Calculated properties

A surface Al atom (bonded to 3 O, and to Cl of the adsorbate; 0.4 Å above the adsorbate-free surface's top heavy atom) beside reacted Si2Cl6 (split into Cl5Si2 (on Al and O) and Cl (on Al)) on bare (0001) surface of α-Al2O3 (coverage 0.73 per nm²) was studied in PBEsol ΔSCF on r2SCAN+rVV10 geometries (remark: its lab check passed, but had no case like this; its calibration, in a metal, may not carry over; other products may be lower), where its BE(Al 2p3/2) relative to E_vac of the surface prior to adsorption (single-line experimental calibration) equals 79.14 eV.